Task: estimate the DFT-PBEsol result for Cu4 Ni4 Pt1(110) (space group I4/mmm) (10.7 Å thick layer).
Answer: surface energy per unit area 2.23 J/m^2

Task: estimate the DFT-PBEsol result for ordered Ba0.5Sr0.5Ca2PSb (space group I4mm) (remark: doubtful: two programs disagree under PBEsol).
Answer: directional harmonic mean hole mass ⟨1/m_h*⟩⁻¹ 1.854 mₑ

Task: estimate the HSE03 result for tetragonal U3Si(101) (4.8 Å thick layer).
Answer: density of electronic states g(E) within roughly 0.2 eV on either side of the Fermi level 1.372 states/eV per atom

Q: What does DFT-r2SCAN give for Cu2 S4 V1 (space group P-42m) (remark: doubtful: it includes the strain energy of another functional's geometry)?
A: The enthalpy of formation is -0.63 eV atom⁻¹.